Calculated properties

Formula	Space group	Functional	Remark	Formation energy [eV/atom]
TiNi2Al2	R3m, no. 160	optPBE-vdW	doubtful: it includes the strain energy of another functional's geometry	-0.29
HfV2MoN2	Imm2, no. 44	LDA	doubtful: it includes the strain energy of another functional's geometry	-1.18